DFT results

zero-bias junction of w-AlN(0001) with Ti-terminated TiN(111) on both sides, 8 cation planes thick, rock-salt TiN strained to fit the film, abrupt single-domain model, with 1/3 N added for each outermost cation at its top interface / PBEsol on r²SCAN+rVV10 geometries (remark: not checked against measurements; such voltages were far off in lab checks, mostly with the wrong sign) / built-in voltage (top electron barrier minus bottom, at zero displacement field): 0.62 V
clean Ru(0001) surface, band of the symmetric Ru-Mo stretch of Mo bonded to two Cl and four Ru (mixed with the symmetric Mo-Cl stretch of Cl bonded to Mo and Ru; one mode per cell) at the reacting site after the step MoCl3* → MoCl2* + Cl* (earlier: MoCl5 dissociates at its bond to Cl, then the fragment gives Cl to the face), A_cell = 1.0 nm² / rev-vdW-DF2 (remark: not checked against measurements; other bonds also changed, which the equation doesn't show; the product may have lower forms) / infrared intensity (per cell, field normal to the surface): 3.5 km/mol
the reaction Ir(hfac)(CO)2(g) + 15/2 N2O(g) → Ir(s) + 5/2 CF2O(g) + 9/2 CO2(g) + 15/2 N2(g) + HF(g), hfac: hexafluoroacetylacetonate / r²SCAN+rVV10//rev-vdW-DF2 (remark: this method missed its lab check, putting depositions too far uphill) / electronic reaction energy: -19.29 eV / reaction free energy with each gas at 1 bar (200 °C): -24.79 eV / reaction free energy with each gas at 1 bar (300 °C): -25.84 eV / reaction free energy with each gas at 1 bar (400 °C): -26.90 eV
germanium (space group Fd-3m), ordered substitutional alloy with Be occupying 1/16 of the Ge sites, cell formula Ge15Be, SG F-43m, charge 0, shear plane (111), shear direction [11-2], other σij = 0 / r2SCAN / true shear stress (at 42% shear strain): 6.04 GPa
O-site C near the a-SiO2/a-InGaZnO4 interface, 6.4 Å from interface 2 on the amorphous InGaZnO4 side / HSE06 (remark: one site in one model; shallow levels aren't counted; includes a wider rearrangement of the stack; its depth differs with its charge) / stable charge with the Fermi level at the VBM of amorphous InGaZnO4: 6 e / stable charge with the Fermi level at the CBM of amorphous InGaZnO4: 4 e
acid dissociation [Ca(C6H6O7)(H2O)5] ⇌ [Ca(C6H5O7)(H2O)5]⁻ + H⁺ in water, ligand, in any protonation state: citrate / PBE0-D3(BJ)/SMD//B3LYP-D4 with no outer waters and a literature proton hydration energy (remark: the same calculation in ωB97M-V/SMD missed its lab check; the method's mean absolute error on like measurements is 4.1 log units) / pKa at 25 °C: 8.6
first transition state in the aqueous cleavage of the Si-N bond of SiCl(OH)2-NHSiH3 (a cluster model of nitride with leftover Cl) by F⁻ with NH4⁺, 3 further explicit waters, etchant at 1 mol/L, its parts already together, associative path; at this point: Si-F forms / B3LYP-D4/C-PCM / Si-N distance (bond to the leaving group): 1.705 Å / magnitude of the imaginary frequency: 126 cm-1 / Si-F distance (forming bond): 2.399 Å / angle between the forming bond and the bond to the leaving group: 79 degrees
niobium nitride (space group P-6m2), osmium diffusion via vacancies, substitutional on the Nb site, paired with V_Nb / r2SCAN / Bader charge of Os (in the lowest state): 0.61 e / magnetic moment of Os (in the lowest state): 0 μB / relaxation volume (in the lowest state): -3.3 Å³ / shortest Os-N distance (in the lowest state): 1.93 Å
diamond (carbon), sulfur on a lattice site next to aluminum on a lattice site, lowest-energy configuration for each charge state / HSE06 / transition level above the valence band top at a hydrostatic volume change of -1.5% (+1/0): 4.059 eV / transition level above the valence band top at a hydrostatic volume change of +1.5% (+1/0): 3.931 eV / transition level above the valence band top at -2% biaxial strain in the (001) plane in the most favourable orientation (+1/0): 3.845 eV / transition level above the valence band top at +2% biaxial strain in the (001) plane in the most favourable orientation (+1/0): 3.304 eV / transition level above the valence band top at -1% strain under uniaxial stress along [110] in the most favourable orientation (+1/0): 3.946 eV / transition level above the valence band top at +1% strain under uniaxial stress along [110] in the most favourable orientation (+1/0): 3.712 eV
Si0.5Ge0.5(100)-(2×1):H (one H per dimer atom), etch step (*Ge)(*Si)GeF2 + HF(g) → (*Ge)GeF3 + *SiH (HF breaking the Ge-Si back bond; once the site has reacted with 1 HF), reacting Ge with initial Ge–F 1.75, 1.77 Å, Ge–Si 2.39 Å and Ge–Ge 2.43 Å, 2.39 Å bond cleaved, 1.22 nm² supercell / rev-vdW-DF2//r²SCAN+rVV10 (remark: not checked against measurements; one random arrangement of the alloy) / adsorption energy before reaction (negative if bound): -0.39 eV / reaction energy (from the separated reactants to the product): -0.21 eV
amorphous Ga-Zn-O with Ga:Zn = 1:2, O atom (bonded to 1 Ga and 4 Zn; to 1 Ga and 3 Zn without the defect; 3.38 Å from the defect) at interstitial H (charge +1; as a hydroxyl; nearest metals Ga at 2.5 Å, Zn at 2.5 Å, Zn at 2.8 Å, Ga at 3.0 Å and Zn at 3.3 Å) / r2SCAN (remark: such values missed their lab check; a learned potential made the glass; includes a lasting rearrangement of the glass) / quadrupole coupling C_Q of ¹⁷O: -1.32 MHz / field-gradient asymmetry η: 0.87
polar orthorhombic (Pca21) HfO2 with Er on 6.25% of the cation sites and compensating vacancies on 1.56% of the O sites, (001) film at -2% biaxial strain, one quasi-random Hf30Er2O63 cell, lowest unconstrained path found for polarization reversal in 32 formula units / HSE06 on r²SCAN+rVV10 geometries (remark: not checked against measurements; the path passes a structure below both polar states) / switching barrier: 31.1 meV per formula unit
Al2SbAs (space group P-4m2), Ti on Al's site, an ordered alloy / r²SCAN+rVV10 with HSE06 band edges (remark: spin-orbit coupling matters here, and is left out; less sure for a partly filled d or f shell; this method missed its lab check) / transition level above valence band (+1/0): 0.61 eV / transition level below conduction band (+1/0): 0.73 eV
the intermediate in the aqueous cleavage of the Si-Si bond of SiHF2-SiH3 (a cluster model of silicon) by HF with H3O⁺, 3 further explicit waters, etchant at 1 mol/L, its parts already together, associative path; at this point: adduct / B3LYP-D4/C-PCM / Si-Si distance (bond to the leaving group): 2.352 Å
the aqueous cleavage of the Ti-O bond of Ti(OH)3-OTi(OH)3 (a cluster model of TiO2) by HF2⁻, no further explicit waters, etchant at 1 mol/L, a path on which the metal first binds the new group / ωB97M-V/SMD//B3LYP-D4 (remark: this method missed its lab check; includes the metal's uptake of water; the metal may hold too few waters; with so few waters the separated reactants lie too high, so the etchant seems too reactive; forms with a further bridge, which can be much lower, were left out) / Gibbs energy of the product complex relative to the separated reactants (25 °C): -34.8 kJ/mol
H transfer from adsorbed SiH2I2 to the surface, leaving adsorbed SiHI2, on Si-terminated C54-TiSi2(111) already bearing 10.3 CH3 per square nanometer, lateral cell area: 1.36 nm² / rev-vdW-DF2 (remark: the layer has a lower arrangement that the search missed; the surface itself rearranges; counts from the reactant's rearranged layer; may include a further rebuilding of the surface; the barrier may be too low, as DFT didn't follow the whole path) / Si-H distance in the transition state (breaking bond): 2.43 Å / magnitude of the transition state's imaginary frequency (rigid slab): 12 cm-1 / net Bader charge on the adsorbate in the transition state: -0.91 e / zero-point correction to the forward barrier: -0.08 eV
intermetallic RuTi (space group Pm-3m), palladium diffusion via vacancies, substitutional on the Ru site, paired with V_Ru / optB86b-vdW on r²SCAN geometries (remark: not checked against measurements; an upper bound; activation energies built on it missed their lab check) / migration barrier (in all three dimensions): 3.89 eV / top of the highest hop in which the guest moves (above the lowest guest-vacancy pair): 3.49 eV
m-hafnia, selenium-for-oxygen substitution, charge +3, spin 1/2, on the O site with 3 Hf at a mean 2.08 Å, about C1 symmetry, nucleus: O with 4 Hf at 2.15 to 2.32 Å, 2.94 Å from the atom with the most spin / r²SCAN on HSE06 geometries (remark: this charge is never the stable one) / quadrupole coupling eQVzz/h of ¹⁷O: -0.79 MHz / net spin on the atom (in its Voronoi cell): 0.017 electrons
the first transition state in the aqueous cleavage of the Si-Si bond of Si(OH)3-Si(SiH3)(GeH3)2 (a cluster model of SiGe) by OH⁻, 3 further explicit waters, etchant at 1 mol/L, associative path; at this point: Si-O forms and H transfer / ωB97M-V/SMD//B3LYP-D4 / Si-Si Wiberg bond order (bond to the leaving group): 0.85 / intrinsic atomic orbital charge on the central Si: 1.56 e / intrinsic atomic orbital charge on the leaving Si: -0.17 e / Si-O Wiberg bond order (forming bond): 0.22
free-standing (100) slab of tetragonal (P42/nmc) ZrO2 with 8 cation layers, atomic oxygen chemisorbed as peroxide, 3 per side in each 37 Å² surface cell, axes of the 3.6 × 3.6 × 5.2 Å cell / r²SCAN on r²SCAN+rVV10 geometries (remark: not checked against measurements; it may have no barrier to the lower form; only metastable) / magnitude of the difference between its faces' vacuum levels: 0.40 eV
gaseous Ru(SiClF2)Cl(CO)3 / ωB97X-D3(BJ) / dipole moment: 3.02 D
dissociation of adsorbed HCl into adsorbed Cl and H on Si-terminated PtSi(011) (lattice axes ordered b < a < c) precovered with 7.6 Pt per nm², lateral cell area: 1.58 nm² / harmonic transition-state theory on rev-vdW-DF2 (remark: this method missed its lab check on clean surfaces' barriers; an adsorbed state may be short-lived; the layer has a lower arrangement that the search missed; the saddle has no imaginary mode on a rigid slab) / log10 of the forward rate constant in s⁻¹ (200 °C): 11.8 / log10 of the forward rate constant in s⁻¹ (300 °C): 11.9 / log10 of the forward rate constant in s⁻¹ (400 °C): 11.9
a-Al2O3 with OH coverage of 7.2 nm⁻², surface O atom (bonded to Al, and to Ti of the adsorbate; 0.1 Å below the adsorbate-free surface's top heavy atom) beside the adsorbed product of the step O-H* + TiCl4 → O-TiCl3* + HCl, θ = 0.90 nm⁻² / r²SCAN ΔSCF on r²SCAN+rVV10 geometries (remark: its lab check passed, but had no case like this; one small patch, and a learned potential made the glass; the surface is metastable, as it has a lower form; the product may have lower forms) / core-level O 1s binding energy (from the vacuum level of the adsorbate-free surface, calibrated to one measured line): 536.01 eV / core-level O 1s binding-energy shift (relative to the substrate's own line): -0.02 eV / initial-state part of the O 1s shift (relative to the substrate's own line): 0.58 eV / final-state (screening) part of the O 1s shift (relative to the substrate's own line): -0.60 eV
clean W(110) surface, C atom (in C5H7CuO2; bonded to H and 2 C, and to 2 W of the surface) of the adsorbed product of the step Cu(acac)2 → Cu(acac)* + acac*, θ = 0.88 nm⁻² / r²SCAN ΔSCF on r²SCAN+rVV10 geometries (remark: its lab check passed, but had no case like this; the product may have lower forms) / core-level C 1s binding energy (from the Fermi level, calibrated to one measured line): 284.40 eV
SiHCl3* → SiHCl2* + Cl* on TaSi2(10-12), Si-terminated, 7.9 CH3 nm⁻² precoverage, lateral cell area: 1.53 nm² / rev-vdW-DF2 (remark: this method missed its lab check on clean surfaces' barriers; the surface itself rearranges; the layer has a lower arrangement that the search missed; the barrier may be too high, as the path starts above the reactants' lowest state; the layer rearranges into a higher form than its reference, and a lower one may exist; the barrier may be too low, as DFT didn't follow the whole path) / activation barrier from the adsorbed reactant: 1.87 eV
Ti-N bond-breaking reaction in wet etching of an oxidized titanium nitride surface (modeled as the cluster TiF3-NHTi(OH)3) by aqueous H3PO4, microsolvated by 3 extra waters, 1 mol/L etchant, metal binds the entering ligand first / B3LYP-D4/C-PCM (remark: this method missed its lab check; rough, as its top isn't a saddle; the metal has fewer neighbors than in many solids, so may react far more easily than its film; the metal may hold too few waters; ωB97M-V's barriers on metals are below measured ones; forms with a further bridge, which can be much lower, were left out) / Gibbs energy rise at 25 °C (between the two points that set ωB97M-V's barrier): 42.7 kJ/mol
HF oxidative addition to [Ru(dmbd)(CO)2] forming [RuH(dmbd)F(CO)2] in the gas phase, dmbd: 2,3-dimethylbutadiene / r²SCAN-D4//ωB97X-D3(BJ) (remark: the same calculation in ωB97M-V missed its lab check on activation energies; part of the path wasn't followed, so the barrier may be higher) / activation enthalpy at 298 K (from separated reactants, singlet path): 59.4 kJ/mol
hydroxylated hexagonal La2O3(0001) (10.0 OH nm⁻²), reaction O-H* + O-AlMeCl* → (O)2AlCl* + CH4 (later ligand exchange; following O-H* + AlMe2Cl → O-AlMeCl* + CH4; the grafted Al is bonded to one O and one OH of the surface), lateral cell area of 1.20 nm² / HSE06-D3(BJ)//r²SCAN+rVV10 (remark: not checked against measurements) / reaction energy (to the separated products): 0.56 eV / reaction energy (to the separated products, at the best site found): -0.41 eV / reaction energy (to the adsorbed products, before desorption): 1.01 eV
α-AlF3(01-12) plus one AlF3 unit, reaction Al* + 3 F* + 2 Hdmae(g) → AlF(dmae)2(g) + 2 HF(g) (dmae = 2-dimethylaminoethoxide) at the added Al atom (originally bonded to 5 F), A = 1.92 nm² per surface cell / rev-vdW-DF2//r²SCAN+rVV10 (remark: r2SCAN+rVV10 missed its lab check on which materials etch) / overall reaction energy per atom removed: 1.98 eV
MFM capacitor at 0 V (ferroelectric: tetragonal P4mm KNbO3 (001), both electrodes: Pt (001)), N = 16 cation planes, terminations NbO2 (bottom) and KO (top), Pt electrodes, fcc, in-plane lattice set by the film, sharp interfaces, single domain, P toward the top interface / PBEsol on r²SCAN+rVV10 geometries (remark: not checked against measurements; a band edge is near the Fermi level in r2SCAN+rVV10, so carriers may spill into the film) / out-of-plane electric field in the film (negative if it opposes the polarization): -0.1 MV/cm
c-boron nitride, diffusion of the S_N-V_N complex, path: the lowest for long-range travel, charge +2 / HSE06 (remark: the pair may not be bound; not checked against measurements) / migration barrier: 7.35 eV / migration volume (positive if pressure raises the barrier): 3.3 Å³ / slope of the migration barrier with tensile biaxial strain in the (001) plane (minimum over orientations): -365 meV/% / slope of the migration barrier with tensile biaxial strain in the (001) plane (maximum over orientations): 253 meV/% / slope of the migration barrier with tensile strain under uniaxial stress along [110] (minimum over orientations): -250 meV/% / slope of the migration barrier with tensile strain under uniaxial stress along [110] (maximum over orientations): 180 meV/%
tetragonal BTO, strontium-for-titanium substitution / HSE06 (remark: the perfect host is probably unstable at 0 K) / distance from the Sr atom to its nearest neighbour, O (charge 0): 2.27 Å / displacement of the Sr atom from the lattice site (charge 0): 0.24 Å / distance from the Sr atom to its nearest neighbour, O (charge -2): 2.26 Å / displacement of the Sr atom from the lattice site (charge -2): 0.08 Å